## ZrO2:La,Cl (P21/c monoclinic) with 6.25% cation-site La and 3.12% anion-site Cl, fully relaxed Zr30La2O62Cl2 supercell, one special quasi-random structure
r²SCAN+rVV10 results
remark: not checked against measurements
energy relative to the polar Pca21 phase: -33.0 meV per formula unit

## (Si,Sn)-codoped HfO2 in the non-polar Pbcn phase, with Si on 6.25% and Sn on 6.25% of cation sites, fully relaxed Hf28Si2Sn2O64 supercell, one special quasi-random structure
PBEsol results
remark: not checked against measurements; the polar phase is strongly distorted
energy relative to the polar Pca21 phase: 8.5 meV per formula unit

## Ho-substituted m-phase HfO2 (P21/c) with a Ho cation fraction of 12.5% and a compensating O-vacancy fraction of 3.12%, fully relaxed Hf28Ho4O62 supercell, one special quasi-random structure
HSE06 on r²SCAN+rVV10 geometries results
remark: not checked against measurements
energy relative to the polar Pca21 phase: -43.1 meV per formula unit

## monoclinic (P21/c) Hf0.5Zr0.5O2 with Al on 12.5% of the cation sites and Mo on 6.25% of the cation sites, stress-free, one quasi-random Hf13Zr13Al4Mo2O64 cell
PBEsol results
remark: not checked against measurements
energy relative to the polar Pca21 phase: -63.9 meV per formula unit

## tetragonal P42/nmc ZrO2 with Mg and Ta substituting 3.12% and 6.25% of the cations, respectively, fully relaxed Zr29Ta2MgO64 supercell, one special quasi-random structure
PBEsol results
remark: the same calculation in r2SCAN+rVV10 missed its lab check
energy relative to the polar Pca21 phase: 26.7 meV per formula unit

## 12.5 cat.% Y-doped tetragonal (P42/nmc) HfO2 with charge-compensating vacancies on 3.12% of the oxygen sites and the dopants filling consecutive cation planes perpendicular to the c axis of the polar phase, supercell of Hf28Y4O62, σij = 0 for all components
LDA results
remark: the same calculation in r2SCAN+rVV10 missed its lab check; a more distorted form of the stress-free polar phase is lower; the tetragonal cell is distorted, and is tetragonal only on average
energy relative to the polar Pca21 phase: -36.1 meV per formula unit

## tetragonal (P42/nmc) Hf0.5Zr0.5O2 with Al on 3.12% of the cation sites and H on 1.56% of the anion sites, stress-free, one quasi-random Zr16Hf15AlO63H cell
LDA results
remark: the same calculation in r2SCAN+rVV10 missed its lab check
energy relative to the polar Pca21 phase: 25.0 meV per formula unit

## tetragonal (P42/nmc) HfO2 with Al on 6.25% of the cation sites, Gd on 6.25% of the cation sites and compensating vacancies on 3.12% of the O sites, stress-free, one quasi-random Hf28Al2Gd2O62 cell
r2SCAN results
remark: the same calculation in r2SCAN+rVV10 missed its lab check; the polar phase is strongly distorted; the tetragonal cell is distorted, and is tetragonal only on average
energy relative to the polar Pca21 phase: -42.5 meV per formula unit